Calculations on Ni₃Al₇ (space group Im3̄m, #229) with r²SCAN, with independent particles yield an imaginary part of the film's refractive index at 193 nm of 2.31, a thin-film refractive index (n) at λ = 193 nm of 0.89 and an absorber thickness for OD = 3 at λ = 193 nm of 49 nm. Calculations on V5C2 (space group C2/m) with r²SCAN, with independent particles yield an imaginary part of the film's refractive index at 193 nm of 2.62 and a thin-film refractive index (n) at λ = 193 nm of 1.82. Calculations on C16 Zr2Ni (space group I4/mcm) with r²SCAN, with independent particles yield an imaginary part of the film's refractive index at 193 nm of 2.23, a thin-film refractive index (n) at λ = 193 nm of 1.14 and an absorber thickness for OD = 3 at λ = 193 nm of 50 nm. With r²SCAN, with independent particles, we obtain for WCo₃ (space group P6̄m2, #187) an imaginary part of the film's refractive index at 193 nm of 2.23, a thin-film refractive index (n) at λ = 193 nm of 1.27 and an absorber thickness for OD = 3 at λ = 193 nm of 49 nm. Calculations on Al3Bi2Te (space group I4/mmm) with r²SCAN, with independent particles yield an imaginary part of the film's refractive index at 193 nm of 2.39 and a thin-film refractive index (n) at λ = 193 nm of 0.89. Calculations on BaMgO₂ (space group P3₁21, #152) with r²SCAN with the gap of HSE06, with independent particles yield an imaginary part of the film's refractive index at 193 nm of 0.39 and a thin-film refractive index (n) at λ = 193 nm of 2.31. With r²SCAN, with independent particles, we obtain for Ca₃AuSn₃ (space group C2/m, #12) an imaginary part of the film's refractive index at 193 nm of 1.90, a thin-film refractive index (n) at λ = 193 nm of 1.15 and an absorber thickness for OD = 3 at λ = 193 nm of 59 nm. Calculations on PdAu₇ (space group Fm3̄m, #225) with r²SCAN, with independent particles yield an imaginary part of the film's refractive index at 193 nm of 1.33, a thin-film refractive index (n) at λ = 193 nm of 1.66 and an absorber thickness for OD = 3 at λ = 193 nm of 81 nm. Calculations on protoenstatite (magnesium metasilicate) with r²SCAN with the gap of HSE06, with independent particles yield an imaginary part of the film's refractive index at 193 nm of 0.00 and a thin-film refractive index (n) at λ = 193 nm of 1.76. Calculations on Mg₂CdBi₂ (space group P3m1, #156) with r²SCAN+rVV10, with independent particles yield an imaginary part of the film's refractive index at 193 nm of 2.05 and a thin-film refractive index (n) at λ = 193 nm of 0.63. Calculations on Zr₂InN MAX phase with r²SCAN, with independent particles yield an imaginary part of the film's refractive index at 193 nm of 2.19 and a thin-film refractive index (n) at λ = 193 nm of 1.86. With r²SCAN+U with the gap of HSE06, with independent particles, we obtain for BiV5O10 (space group P1) an imaginary part of the film's refractive index at 193 nm of 1.32 and a thin-film refractive index (n) at λ = 193 nm of 2.21. Calculations on La₄Sn₂Sb (space group I4̄2d, #122) with r²SCAN, with independent particles yield an imaginary part of the film's refractive index at 193 nm of 2.24 and a thin-film refractive index (n) at λ = 193 nm of 1.14. With r²SCAN+rVV10 with the gap of HSE06, with independent particles, we obtain for Ag2MgSiSe4 (space group I-42m) an imaginary part of the film's refractive index at 193 nm of 1.43 and a thin-film refractive index (n) at λ = 193 nm of 2.42. With r²SCAN with the gap of HSE06, with independent particles, we obtain for double perovskite La₂NiOsO₆ an imaginary part of the film's refractive index at 193 nm of 0.74, a thin-film refractive index (n) at λ = 193 nm of 2.40 and an absorber thickness for OD = 3 at λ = 193 nm of 139 nm. Calculations on Ba₃MgRe₂O₉ (space group P3̄m1, #164) with r²SCAN with the gap of HSE06, with independent particles yield an imaginary part of the film's refractive index at 193 nm of 0.69 and a thin-film refractive index (n) at λ = 193 nm of 1.50. With r²SCAN+rVV10 with the gap of HSE06, with independent particles, we obtain for TiV₂O₄ (space group Cmmm, #65) an imaginary part of the film's refractive index at 193 nm of 0.31 and a thin-film refractive index (n) at λ = 193 nm of 2.06. Calculations on SrMg₄Tl₂ (space group P4₂/mnm, #136) with r²SCAN, with independent particles yield an imaginary part of the film's refractive index at 193 nm of 1.60 and a thin-film refractive index (n) at λ = 193 nm of 0.41. With r²SCAN, with independent particles, we obtain for Mg4Ag2In5 (space group P2/m) an imaginary part of the film's refractive index at 193 nm of 1.59, a thin-film refractive index (n) at λ = 193 nm of 0.34 and an absorber thickness for OD = 3 at λ = 193 nm of 76 nm. Calculations on SmGa3(BO3)4 (space group R32) with r²SCAN with the gap of HSE06, with independent particles yield an imaginary part of the film's refractive index at 193 nm of 0.00 and a thin-film refractive index (n) at λ = 193 nm of 2.03. With r²SCAN, with independent particles, we obtain for LaY₂OsSi₂ (space group Pnma, #62) an imaginary part of the film's refractive index at 193 nm of 1.94, a thin-film refractive index (n) at λ = 193 nm of 1.52 and an absorber thickness for OD = 3 at λ = 193 nm of 56 nm. Calculations on MgMo2O4 (space group Fd-3m) with r²SCAN+U with the gap of HSE06, with independent particles yield an imaginary part of the film's refractive index at 193 nm of 0.88 and a thin-film refractive index (n) at λ = 193 nm of 2.76. With r²SCAN with the gap of HSE06, with independent particles, we obtain for Zn₂VO₄ (space group P4₁22, #91) an imaginary part of the film's refractive index at 193 nm of 0.63 and a thin-film refractive index (n) at λ = 193 nm of 2.28. With r²SCAN, with independent particles, we obtain for double perovskite La₂CoIrO₆ an imaginary part of the film's refractive index at 193 nm of 0.94, a thin-film refractive index (n) at λ = 193 nm of 2.45 and an absorber thickness for OD = 3 at λ = 193 nm of 110 nm.